hydrogenated a-SiC containing 42 atom % H (Si40C44H60 supercell), reaction Si-H + NH3 → Si-NH2 + H2 of one molecule with one Si-H bond, at one 1.49 Å bond picked as typical, with the attacked Si bonded to 2 H and 2 C, and the leaving H to 1 Si | r2SCAN+rVV10 (remark: this method missed its lab check on reaction energies; the glass is a bond-switching model) | ΔG_rxn (25 °C, gas-phase byproduct, each gas at 1 bar): -0.06 eV | ΔG_rxn (400 °C, gas-phase byproduct, each gas at 1 bar): 0.06 eV | ΔG_rxn (900 °C, gas-phase byproduct, each gas at 1 bar): 0.16 eV
GaP [P63mc], slip by 1/3[-12-10] on (10-10), between atomic planes 1.11 Å apart, between its closer planes | LDA on r2SCAN geometries (remark: not checked against measurements) | γ_usf with in-plane atomic positions held fixed and relaxation along the plane normal: 2057 mJ/m²